* third saddle point along the reaction coordinate for Al–O cleavage by HF2⁻ in water (Al2O3 modeled as an AlF2(H2O)-OAl(OH)2(H2O) cluster), 3 further explicit waters, etchant at 1 mol/L, a path on which the metal first binds the new group; at this point: Al-O breaks: ωB97M-V/SMD//B3LYP-D4 Wiberg bond order between the central Al and the leaving O 0.09, IAO-derived charge of the aluminum center 1.56 e, IAO charge on the leaving O -0.96 e
* gaseous ZrCpBr, name: bromo(cyclopentadienyl)zirconium: CCSD(T)//ωB97X-D3(BJ) (remark: not checked against measurements) vertical ionization potential 6.43 eV, adiabatic ionization energy (AIE) 6.41 eV, electron affinity at the fixed neutral geometry 0.76 eV
* β-Si3N4(0001) with 6.0 NH2 and 6.0 NH per nm², Cl atom (in Cl4H2NSi2; bonded to Si; Cl-Si 2.05 Å; one of 3 alike) of the adsorbed product of the step N-Si(SiCl3)Cl2* + NH3 → N-Si(SiCl3)Cl(NH2)* + HCl (earlier: Si2Cl6 binds at N-H and loses Cl as HCl; SiCl3 = trichlorosilyl), coverage 0.67 per nm²: r2SCAN ΔSCF on r2SCAN+rVV10 geometries (remark: not checked against measurements; the product may have lower forms) chemical shift ΔEb of the chlorine 2p3/2 binding energy relative to chlorine bonded to silicon in Si2Cl6 vapour -2.14 eV, initial-state contribution to the Cl 2p3/2 core-level shift relative to Cl bonded to Si in gas-phase Si2Cl6 -1.23 eV, final-state component ΔE_final of the Cl 2p3/2 shift from Cl bonded to Si in Si2Cl6 gas -0.91 eV
* the reaction CH3CH2C(O)CHCCHCH* → CH3CH2C(O)CHCCHC* + H* on Ir(211): rev-vdW-DF2 (remark: not checked against measurements) energy change of the surface reaction, each species adsorbed on its own -0.28 eV
* slab of GaN(10-10) with one NH2 adsorbed at each top-layer Ga site and one H at each top-layer N site, etch step *NH + HCl(g) → Cl (on 1 Ga) + *NH-H (HCl splitting its H-Cl bond), 0.99 nm² cell: transition-state theory on RPBE//r2SCAN+rVV10 (remark: not checked against measurements; a barrierless path may exist; a higher saddle may lie on the way; the saddle covers only a later part of the step) log₁₀[r(1 Torr, 25 °C)/s⁻¹] for reaction from the gas phase (r per free site) -29.9, log₁₀[r(1 Torr, 250 °C)/s⁻¹] for reaction from the gas phase (r per free site) -16.1, log₁₀[r(1 Torr, 600 °C)/s⁻¹] for reaction from the gas phase (r per free site) -8.7
* gaseous La(SH)⁻, doublet, anion of: (sulfanyl)lanthanum: ωB97X-D3(BJ) r(La-S) 2.726 angstrom
* C11b WSi2 (103)[010] symmetric tilt grain boundary containing interstitial N, one solute atom per 1.00 nm²: PBEsol (remark: not checked against measurements) solute-induced change in the work of separation per solute atom in the Rice-Wang model, lowest-energy site on either fracture surface (negative = embrittling) -2.68 eV
* OH-terminated amorphous HfO2 (6.7 OH nm⁻²), reaction O-H* + SiMe2(tBu)(NMe2) → O-SiMe2(tBu)* + HNMe2 (SiMe2(tBu)(NMe2) = (tert-butyl)(dimethylamino)dimethylsilane), 1.19 nm² cell, gas at 10 Pa: transition-state theory on rev-vdW-DF2//r2SCAN+rVV10 (remark: this method missed its lab check on sticking probabilities; one patch of a glass that a learned potential made) log10(r_net / s⁻¹) per site at 150 °C, competing reactions neglected -9.5, log10(r_net / s⁻¹) per site at 250 °C, competing reactions neglected -8.5, log10(r_net / s⁻¹) per site at 350 °C, competing reactions neglected -7.8, log10(r_net / s⁻¹) per site at 450 °C, competing reactions neglected -7.3
* cubic GaAs (gallium arsenide) (F-43m), Be_Ga at the ESF on the (111) plane, charge -1, relative to its site in the bulk on the polar fault's lower-energy side: PBEsol on rescaled r2SCAN geometries (VASP) (remark: not checked against measurements; uncertain by about 0.005 eV from the potential step across the fault) relative energy of the site in a cubic-stacked layer 1.2 Å from the fault centre towards the anion-terminated face 0.013 eV, relative energy of the site with local hexagonal stacking 2.0 Å from the fault midplane on the cation-face side 0.036 eV
* hexagonal Ru (P63/mmc), suspended (0001)-oriented film, 1.71 nm in thickness,, 8 atomic layers, with 7.9 N atoms/nm² adsorbed in an ordered layer on the top face: r²SCAN vertical distance of nitrogen above the slab's uppermost atom 1.05 angstrom, shortest N–Ru adsorbate–substrate distance 1.89 angstrom
* MgAl2O4 spinel (Fd-3m), Li on Mg's site: r²SCAN shortest Li–O bond length, q = 0 1.87 angstrom, off-centre displacement of the Li atom at charge 0 0.28 angstrom
* free pair of neutral calcium and yttrium atoms, lowest electronic state found: scalar-relativistic r2SCAN ΔE from the lowest to the next-lowest electronic configuration found at R = 2.2 Å 0.14 eV, ΔE from the lowest to the next-lowest electronic configuration found at R = 2.4 Å 0.22 eV, ΔE from the lowest to the next-lowest electronic configuration found at R = 2.6 Å 0.36 eV, ΔE from the lowest to the next-lowest electronic configuration found at R = 2.8 Å 0.56 eV
* amorphous InGaZnO4 with 0.9 oxygen atoms per nm² of its clean surface exchanged for bromine at 2 Br per O, reaction O(surface) + 2 HBr(g) → 2 Br(surface) + H2O(g), 1.16 nm² cell: rev-vdW-DF2//r2SCAN+rVV10 (remark: not checked against measurements; one patch of a glass that a learned potential made) mean ΔE_rxn from zero up to this coverage -3.06 eV
* cyclo[C(CH2)CHCHCHCH] surface species on rhodium (111): r2SCAN+rVV10//rev-vdW-DF2 (remark: the same calculation in rev-vdW-DF2 missed its lab check; the slab's lower magnetic state isn't used) binding energy to the surface (negative if bound) -4.20 eV, formation energy w.r.t. CH4(g) + H2(g) 4.64 eV
* surface reaction cyclo[CCCH(O)CHCHCH](ads) → cyclo[CCCCH(O)CHCH](ads) + H(ads) on Mo(321): RPBE//rev-vdW-DF2 (remark: not checked against measurements) energy change of the surface reaction, each species adsorbed on its own 0.06 eV
* α-quartz SiO2, F(O)–Vac(O) center, charge 0, spin 1/2, about C1 symmetry, nucleus: O with 2 Si at 1.62 to 1.65 Å, 1.65 Å from the atom with the most spin, the lower in isotropic coupling's size of 2 such: DD-PBE0 on HSE06 geometries ¹⁷O hyperfine coupling (Axx + Ayy + Azz)/3 -13.4 MHz, anisotropic ¹⁷O hyperfine coupling constant b (A∥ = a + 2b) -10.9 MHz, quadrupolar coupling constant χ of oxygen-17 -4.97 MHz, net spin within the atom's Voronoi cell 0.061 electrons